TaSi2C3 (space group I-4m2) | AM05 | electronic density of states near the Fermi level (within about 0.2 eV) 0.356 states/eV per atom
IrIn6 (space group P4/mmm) | TM (remark: doubtful) | electronic density of states near the Fermi level (within about 0.2 eV) 0.467 states/eV per atom
Au2Cu2SnIn (space group I4mm) | LDA | electronic density of states near the Fermi level (within about 0.2 eV) 0.295 states/eV per atom
TaMoW6 (space group P4/mmm) | HSE06 (remark: doubtful: the k-mesh, or the interpolation on it, may be too coarse) | electronic density of states near the Fermi level (within about 0.2 eV) 0.302 states/eV per atom
ordered Ti0.2Zr0.8 (space group R-3m) | TASK | electronic density of states near the Fermi level (within about 0.2 eV) 1.631 states/eV per atom
MgLuScIn (space group F-43m), on the lattice of MgLaScIn | rev-vdW-DF2 | electronic density of states near the Fermi level (within about 0.2 eV) 0.883 states/eV per atom | avg. Fermi velocity vF 3.112 10⁵ m/s
MnPb2 (space group I4/mcm) | r²SCAN | electronic density of states near the Fermi level (within about 0.2 eV) 0.517 states/eV per atom | largest atomic spin magnetic moment 4.198 μ_B
AgNi2Co3 (space group P4/mmm) | LDA | electronic density of states near the Fermi level (within about 0.2 eV) 1.331 states/eV per atom | spin polarisation near the Fermi level -77.46 % | largest atomic spin magnetic moment 1.680 μ_B
Ta4W2Mo3 (space group P-3m1) | r²SCAN | electronic density of states near the Fermi level (within about 0.2 eV) 0.598 states/eV per atom
TlInS (space group Cmcm), -2.4% biaxial strain in the (001) plane | PBEsol | electronic density of states near the Fermi level (within about 0.2 eV) 0.198 states/eV per atom | strain energy Es 8.785 meV atom⁻¹ | mean in-plane stress σ∥ (positive = tensile) -2.402 GPa
RuCoNiAl3 (space group P4mm) | LDA | electronic density of states near the Fermi level (within about 0.2 eV) 0.401 states/eV per atom
Zr3VN4 (space group Pmm2) | mBEEF | electronic density of states near the Fermi level (within about 0.2 eV) 0.483 states/eV per atom
Sr2RhAuN (space group P4/mmm) | SCAN+rVV10 | electronic density of states near the Fermi level (within about 0.2 eV) 0.404 states/eV per atom
Sr2Ni3P4 (space group P-4m2), on the lattice of Ca2Ni3P4 | PBEsol | electronic density of states near the Fermi level (within about 0.2 eV) 0.448 states/eV per atom
Nb (space group Im-3m) | MS2 | electronic density of states near the Fermi level (within about 0.2 eV) 1.556 states/eV per atom | avg. Fermi velocity vF 5.482 10⁵ m/s
CdSn3O4 (space group Amm2), +2% biaxial strain in the (001) plane | r2SCAN+rVV10 | electronic density of states near the Fermi level (within about 0.2 eV) 0.030 states/eV per atom
Ti2Cu3 (space group C2/m), on the lattice of Ti2Pd3 | r²SCAN | electronic density of states near the Fermi level (within about 0.2 eV) 1.082 states/eV per atom
ZrTe2 (space group R-3m) | LDA | electronic density of states near the Fermi level (within about 0.2 eV) 0.300 states/eV per atom | avg. Fermi velocity vF 4.670 10⁵ m/s
Rh (space group R-3m) | SCAN | electronic density of states near the Fermi level (within about 0.2 eV) 1.394 states/eV per atom | avg. Fermi velocity vF 4.291 10⁵ m/s
Ru3Zn (space group I4/mmm) | PBEsol | electronic density of states near the Fermi level (within about 0.2 eV) 1.066 states/eV per atom | avg. Fermi velocity vF 3.866 10⁵ m/s | polycrystalline shear modulus in the Voigt-Reuss-Hill approximation 106.2 GPa | E_Hill 282.1 GPa | elastic modulus C11 364.8 GPa | elastic modulus C12 252.1 GPa
Ca2HfSe4 (space group I4/mmm) | WC | electronic density of states near the Fermi level (within about 0.2 eV) 0.071 states/eV per atom
TiMoS2Te2 (space group P-6m2) | optB88-vdW | electronic density of states near the Fermi level (within about 0.2 eV) 0.735 states/eV per atom | spin polarisation near the Fermi level 26.51 % | largest atomic spin magnetic moment 0.176 μ_B
IrPdCuGa (space group F-43m), at 10 GPa | MS2 | electronic density of states near the Fermi level (within about 0.2 eV) 0.341 states/eV per atom | avg. Fermi velocity vF 5.772 10⁵ m/s
ZrNi2Hg3 (space group P6/mmm) | HSE06 | electronic density of states near the Fermi level (within about 0.2 eV) 0.518 states/eV per atom